Computed values

- ScY7O12 (space group C2/c, No. 15): r2SCAN magnetic moment 0.00 μB per atom
- Ga3CuHf2 (space group P3m1, No. 156): r2SCAN magnetic moment 0.00 μB per atom
- LaSrTe2 (space group R-3m, No. 166): r2SCAN+rVV10 magnetic moment 0.00 μB per atom
- matlockite-type neodymium oxychloride: HSE06 (remark: 4f moments left out) magnetic moment 0.00 μB per atom
- beta-ferric molybdate: r2SCAN+U magnetic moment 0.00 μB per atom
- wurtzite-stannite Cu2CdGeS4 (space group Pmn21): r2SCAN magnetic moment 0.00 μB per atom
- Pd2Fe (space group I4_1/amd, No. 141): r2SCAN magnetic moment 1.32 μB per atom
- Hf2Sb3Te (space group Pnnm, No. 58): r2SCAN+rVV10 magnetic moment 0.00 μB per atom
- Cs2GeF6 (cesium hexafluorogermanate) (space group Fm-3m, No. 225): r2SCAN magnetic moment 0.00 μB per atom
- KPdP (space group P213): r2SCAN magnetic moment 0.00 μB per atom
- SnZnMgO4 (space group P4_122, No. 91): r2SCAN+rVV10 magnetic moment 0.00 μB per atom
- Ba(IO3)2 (barium iodate) (space group C2/c, No. 15): r2SCANh magnetic moment 0.00 μB per atom
- SnSr4N4 (space group C2/c, No. 15): r2SCAN magnetic moment 0.00 μB per atom
- SnSb2Te3 (space group P-3m1, No. 164): r2SCAN+rVV10 magnetic moment 0.00 μB per atom
- Rb3BS3 (space group P2_1/c, No. 14): r2SCAN magnetic moment 0.00 μB per atom
- AgLaO2 (space group R-3m, No. 166): HSE06 magnetic moment 0.00 μB per atom
- Y6C3Te2 (space group C2/m): r2SCAN magnetic moment 0.11 μB per atom
- CaPdP2O7 (space group Imma): r2SCAN magnetic moment 0.00 μB per atom
- Mg3Mn5O4(BO3)4 (space group P1): r2SCAN (remark: the magnetic order is undecided) magnetic moment 0.18 μB per atom
- PbSiO3 (lead metasilicate) (space group R-3, No. 148): HSE06+D3 magnetic moment 0.00 μB per atom
- pyrite-type nickel disulfide: r2SCAN magnetic moment 0.00 μB per atom
- La4Au2O9 (space group Pbcn): r2SCAN magnetic moment 0.00 μB per atom
- SnHfS3 (space group Pnma, No. 62): HSE06+D3 magnetic moment 0.00 μB per atom
- TiBe (space group Pm-3m): r2SCAN magnetic moment 0.00 μB per atom
- AlYTeO6 (space group P-31c, No. 163): r2SCAN magnetic moment 0.00 μB per atom
- Cu3La4Sb8 (space group I-42m, No. 121): r2SCAN magnetic moment 0.00 μB per atom
- LuAlO3 (space group Pnma): r2SCAN+rVV10 magnetic moment 0.00 μB per atom
- GaMgF5 (space group P1, No. 1): r2SCAN0 magnetic moment 0.00 μB per atom
- Ni2PdSi4 (space group C2/m): r2SCAN magnetic moment 0.00 μB per atom
- PrSeBr (space group P2_1/c, No. 14): r2SCAN+rVV10 (remark: 4f moments left out) magnetic moment 0.00 μB per atom
- cubic cadmium sulfide (space group F-43m, No. 216): r2SCAN magnetic moment 0.00 μB per atom
- Cu4KSe3 (space group P4/mmm, No. 123): r2SCAN magnetic moment 0.00 μB per atom